Simulation summary

Crystal & Space group & Case & Functional & Result & measured \\
\hline
CdI2-type Se2Sn & - & - & r²SCAN & calculated Eg (direct) 1.212 eV & smallest direct gap = 1.97 eV (CdI2 type, single crystal, 77 K, allowed direct transitions, optical absorption edge) \\
Au4InSb & F-43m, cubic & - & RPBE & calculated Eg 0.00 eV & - \\
CaNTe3 & R-3 & - & PBE+D3(BJ) & E_f -0.13 eV atom⁻¹ & - \\
B2 CuPd & Pm-3m, cubic & - & PET-OMAD-S (machine-learned potential) & G_Hill 47.60 GPa; E_VRH 130.5 GPa; elastic stiffness c11 184.9 GPa; elastic stiffness c12 159.4 GPa; elastic stiffness c44 105.3 GPa; VRH Poisson's ratio 0.370 & - \\
B1 CTa & - & - & GGA-PBE & bulk modulus 329 GPa & bulk modulus = 330 GPa (298 K, isothermal) \\
SnMgO2 & P4mm & at 8 GPa & r²SCAN+D3(BJ) & calculated Eg 0.92 eV & - \\
NbNi9Al2 & P4/mmm & -1.5% uniaxial strain along [100] & GGA-PBEsol & mean atomic volume 11.2 A^3/atom & - \\
rock-salt PY & Fm-3m, cubic & - & PBEsol+SOC & near-Fermi-level density of states (DOS, window half-width ≈ 0.2 eV) 0.113 states/eV per atom & - \\